Calculations on F on O's site next to Ga on Zr's site in monoclinic ZrO2 (P21/c) (charge +1, spin 1/2, on the O site with 3 Zr at a mean 2.09 Å, about C1 symmetry, nucleus: Zr with 7 O at 2.03 to 2.30 Å, 2.3 Å from the atom with the most spin) with HSE06 (remark: a lower, rearranged state exists; the isotropic part is numerically unsure by about 3 MHz; the isotropic part lacks core polarization) yield an isotropic ⁹¹Zr HFCC of 8.36 MHz. Calculations on an Y–Ti defect pair (Y_Hf–Ti_Hf) in hafnium zirconate (HfZrO4) (Pc) (polar orthorhombic phase, Hf and Zr in alternate (001) planes, charge 0, spin 1/2, about C1 symmetry, nucleus: Zr with 7 O at 2.03 to 2.25 Å, 3.18 Å from the atom with the most spin) with DD-PBE0 on HSE06 geometries (remark: hardly checked against measurements for such a metal; a lower, rearranged state exists; the isotropic part is numerically unsure by about 3 MHz; the isotropic part lacks core polarization) yield an isotropic ⁹¹Zr HFCC of 2.69 MHz.